r2SCAN+D3(BJ) predicts that AlGa2BN4 (#38) (remark: doubtful: it includes the strain energy of another functional's geometry) has an E_mix (ref. AlB3N4 and AlGa3N4, both Amm2) of 148.1 meV per atom.